At the PET-OMat-S (machine-learned potential) level, V2PdAuNi8 [P-4m2] shows a formation energy referenced to the F-43m phases of VPdNi4 and VAuNi4 of -2.399 meV/atom.